DFT results

rev-vdW-DF2 gives Cl* on Ni/Si-terminated NiSi(111) with 2.6 PF₃* per nm² (1.16 nm² surface supercell) (remark: this method missed its lab check on clean surfaces) an adsorption energy (negative if bound) of -3.91 eV and a change in adsorption energy from the clean surface (positive if weaker) of -0.08 eV.
optB88-vdW//rev-vdW-DF2 gives SiH₃CH₃ adsorbed on a CoSi₂(111) slab, Si-terminated and precovered with 4.0 Cp per nm² (1.49 nm² surface supercell) (remark: the same calculation in rev-vdW-DF2 missed its lab check on clean surfaces; the layer has a lower arrangement that the search missed) an adsorption energy (negative if bound) of -0.46 eV.
HSE06-D3//r²SCAN+rVV10 predicts that acetic acid adsorbed on AlN(10-10), with one F on each top Al and one H on each top N (associative (non-dissociative) adsorption at 1.08 nm⁻²) (remark: not checked against measurements) has an adsorption energy (negative if bound) of -0.88 eV.
optB88-vdW//rev-vdW-DF2 predicts that SiHCl3 adsorbed on Co/Si-terminated CoSi(100) precovered with 1.9 (EtCp) per nm² (1.56 nm² cell) (remark: the same calculation in rev-vdW-DF2 missed its lab check on clean surfaces; it may split as it lands) has an adsorption energy (negative if bound) of -0.74 eV.
RPBE-D3//r²SCAN+rVV10 predicts that Pt(MeCp)Me3 adsorbed on 4H-SiC(0001), with one H on each top Si atom (associative (non-dissociative) adsorption at 1.02 nm⁻²) (remark: not checked against measurements) has an adsorption energy (negative if bound) of -0.50 eV.
r²SCAN+rVV10//rev-vdW-DF2 predicts that Si₂H₆ on TaSi₂(101̄2) with Si termination and an Br precoverage of 7.9 per nm² (1.53 nm² surface supercell) (remark: the same calculation in rev-vdW-DF2 missed its lab check on clean surfaces; the surface itself rearranges; it may split as it lands; the layer has a lower arrangement that the search missed; may include a further rebuilding of the surface) has an adsorption energy (negative if bound) of -0.30 eV.
r²SCAN+rVV10 gives GaEt3 adsorbed on bare MgO(100) (associative (non-dissociative) adsorption at 0.71 nm⁻²) (remark: not checked against measurements) an adsorption energy (negative if bound) of -1.47 eV.
HSE06-D3//r²SCAN+rVV10 gives SiHMe3 adsorbed on hydroxylated wurtzite ZnO(10-10), with 3.0 terminal OH, 3.0 bridging OH and 3.0 H2O per nm² (coverage 0.75 per nm², intact) (remark: not checked against measurements) an adsorption energy (negative if bound) of -0.54 eV.
rev-vdW-DF2 predicts that cyclic surface species [CH₂CH₂CH₂CH₂CH₂] on the Al termination of Ni₂Al₃(101̄1) (remark: this method missed its lab check) has an adsorption energy (negative if bound) of -0.42 eV and a formation energy (against CH4(g) and H2(g)) of 3.04 eV.
rev-vdW-DF2 gives AlH3(N(CH3)3) adsorbed on Al-terminated θ-CuAl2(001) precovered with 1.1 iPr-amd per nm² (1.83 nm² cell, iPr-amd: N,N'-diisopropylacetamidinate) (remark: this method missed its lab check on clean surfaces) an adsorption energy (negative if bound) of -1.43 eV.
r²SCAN+rVV10 predicts that HBr/GaN(101̄0)-(NH₂,H) with one NH₂ on every top Ga and one H on every top N (associative (non-dissociative) adsorption at 1.01 nm⁻²) (remark: not checked against measurements; at best metastable, as a reacted form is lower in r2SCAN+rVV10) has an adsorption energy (negative if bound) of -0.27 eV.
optB88-vdW//rev-vdW-DF2 gives Ir(C₂H₄)₂(C5H7O2) on B-precovered Ir(111) (23.0 B per nm²) (1.61 nm² cell, acac: acetylacetonate) (remark: the same calculation in rev-vdW-DF2 missed its lab check on clean surfaces; the layer has a lower arrangement that the search missed; the search may have missed a lower arrangement of the layer) an adsorption energy (negative if bound) of -2.75 eV.
RPBE-D3//r²SCAN+rVV10 gives SiH2(NHtBu)2 adsorbed on fluorinated rutile SnO2(110), with 4.7 terminal F and 4.7 bridging F per nm² (coverage 0.58 per nm², intact) (remark: not checked against measurements; the gap nearly closes, so it's sensitive to the cell and method; depends on the slab's thickness; at best metastable, as a reacted form is lower in r2SCAN+rVV10) an adsorption energy (negative if bound) of -1.62 eV.
rev-vdW-DF2//r²SCAN+rVV10 predicts that SiMe3(NHSiMe3) adsorbed on bare bixbyite Y2O3(111) (coverage 0.52 per nm², intact) (remark: not checked against measurements) has an adsorption energy (negative if bound) of -1.32 eV.
r²SCAN+rVV10//rev-vdW-DF2 predicts that RuOF₄ on Ru(0001) with 23.6 preadsorbed B atoms per nm² (1.02 nm² surface supercell) (remark: the same calculation in rev-vdW-DF2 missed its lab check on clean surfaces; it may split as it lands; the layer has a lower arrangement that the search missed; the search may have missed a lower arrangement of the layer) has an adsorption energy (negative if bound) of -5.53 eV.
RPBE-D3//r²SCAN+rVV10 predicts that NO adsorbed on hydroxylated monoclinic HfO2(-111), with 2.3 terminal OH, 2.3 bridging OH and 2.3 H2O per nm² (coverage 0.76 per nm², intact) (remark: not checked against measurements) has an adsorption energy (negative if bound) of -0.33 eV.
optB88-vdW//rev-vdW-DF2 predicts that SiH₂I₂ adsorbed on the Si/Ti-terminated Ti₅Si₃(0001) surface (remark: the same calculation in rev-vdW-DF2 missed its lab check; the program warned about an electronic state; an adsorbate has partly split; some starts fell apart, so it may be short-lived) has an adsorption energy (negative if bound) of -3.12 eV and a formation energy (against HI(g), SiH4(g) and H2(g)) of -4.48 eV.
rev-vdW-DF2//r²SCAN+rVV10 gives SiHCl₃ adsorbate on a clean InP(110) substrate (associative (non-dissociative) adsorption at 0.68 nm⁻²) (remark: the same calculation in r2SCAN+rVV10 missed its lab check; at best metastable, as a reacted form is lower in r2SCAN+rVV10) an adsorption energy (negative if bound) of -0.45 eV.
RPBE//rev-vdW-DF2 predicts that HI* on Al/Cu-terminated η2-CuAl(001), Miller indices in the b < c < a setting (remark: the same calculation in rev-vdW-DF2 missed its lab check; some starts fell apart, so it may be short-lived) has an adsorption energy (negative if bound) of 0.02 eV.
rev-vdW-DF2 predicts that Al/Co-terminated CoAl(110) precovered with 6.6 CO per nm², with a further CO adsorbed (0.91 nm² surface supercell) (remark: this method missed its lab check on clean surfaces) has an adsorption energy (negative if bound) of -1.71 eV and a change in adsorption energy from the clean surface (positive if weaker) of 0.58 eV.
optB88-vdW//rev-vdW-DF2 predicts that cyclo[C(CH3)(SiI3)CHCHCHCH] adsorbed on Si-terminated HfSi(210) (axes b < c < a) (remark: the same calculation in rev-vdW-DF2 missed its lab check; an adsorbate has partly split; some starts fell apart, so it may be short-lived) has an adsorption energy (negative if bound) of -2.47 eV and a formation energy (against CH4(g), SiH4(g), HI(g) and H2(g)) of 1.82 eV.
HSE06-D3//r²SCAN+rVV10 gives CoCp(CO)2 adsorbed on α-cristobalite SiO2(101) with 4.9 Si-CH3 per nm² (associative (non-dissociative) adsorption at 0.61 nm⁻²) (remark: not checked against measurements) an adsorption energy (negative if bound) of -0.50 eV.
r²SCAN+rVV10//rev-vdW-DF2 predicts that SiH₃N(CH₃)₂* on CsCl-structured RuSi(110), Ru/Si-terminated, precovered with 12.3 O nm⁻² (0.97 nm² surface supercell) (remark: the same calculation in rev-vdW-DF2 missed its lab check on clean surfaces; the surface itself rearranges; the layer rearranges into a lower form than its reference; an adsorbed state may be short-lived; it may split as it lands; the search may have missed a lower arrangement of the layer; may include a further rebuilding of the surface) has an adsorption energy (negative if bound) of -0.47 eV.
r²SCAN+rVV10 in VASP gives SiMe3Cl adsorbed on fluorinated anatase TiO2(001), with 4.7 terminal F per nm² (associative (non-dissociative) adsorption at 0.78 nm⁻²) (remark: not checked against measurements; the real surface's reconstruction is left out; at best metastable, as a reacted form is lower in r2SCAN+rVV10) an adsorption energy (negative if bound) of -0.56 eV.
r²SCAN+rVV10 gives aniline on the clean Re(0001) surface (associative (non-dissociative) adsorption at 0.95 nm⁻²) (remark: this method missed its lab check) an adsorption energy (negative if bound) of -3.06 eV.
optB88-vdW//rev-vdW-DF2 predicts that CH₃NCH₂ on Al₃Ti(110) with Al termination and an C precoverage of 8.6 per nm² (1.4 nm² surface supercell) (remark: the same calculation in rev-vdW-DF2 missed its lab check on clean surfaces; the surface itself rearranges; the layer rearranges into a lower form than its reference; the layer has a lower arrangement that the search missed; may include a further rebuilding of the surface) has an adsorption energy (negative if bound) of -2.79 eV.
r²SCAN+rVV10 predicts that BCl₃ adsorbed on the unterminated zinc blende ZnS(110) surface (associative (non-dissociative) adsorption at 0.82 nm⁻²) (remark: this method missed its lab check) has an adsorption energy (negative if bound) of -0.94 eV.
rev-vdW-DF2 gives AlCl₂F on the Al-terminated (110) surface of D0₂₃ ZrAl₃ (remark: this method missed its lab check) an adsorption energy (negative if bound) of -2.31 eV and a formation energy (against Al(s), HCl(g), HF(g) and H2(g)) of -5.56 eV.
RPBE-D3//r²SCAN+rVV10 predicts that MeOH adsorbed on bare diamond(100), with symmetric dimers (2×1) (associative (non-dissociative) adsorption at 0.99 nm⁻²) (remark: the same calculation in r2SCAN+rVV10 missed its lab check; at best metastable, as a reacted form is lower in r2SCAN+rVV10) has an adsorption energy (negative if bound) of -0.25 eV.
rev-vdW-DF2//r²SCAN+rVV10 gives atomic N adsorbed on Si(111), with one OH on each top Si atom (θ = 0.87 nm⁻²) (remark: not checked against measurements; a self-trapped state could be lower; the gap nearly closes, so it's sensitive to the cell and method; an idealized termination; a bond of the surface opens) an adsorption energy (negative if bound) of -4.87 eV and an adsorption energy (against half a free N2 molecule) of 0.29 eV.
r²SCAN+rVV10 predicts that SiHMe3 adsorbed on bare hexagonal La2O3(0001) (associative (non-dissociative) adsorption at 0.83 nm⁻²) (remark: not checked against measurements; at best metastable, as a reacted form is lower in r2SCAN+rVV10) has an adsorption energy (negative if bound) of -0.51 eV.
r²SCAN+rVV10//rev-vdW-DF2 predicts that Ru(C6H6)(chd) adsorbed on Al-terminated RuAl(100) precovered with 6.2 CH3 per nm² (1.61 nm² cell, chd: 1,3-cyclohexadiene) (remark: the same calculation in rev-vdW-DF2 missed its lab check on clean surfaces) has an adsorption energy (negative if bound) of -0.88 eV and a change in adsorption energy from the clean surface (positive if weaker) of -0.21 eV.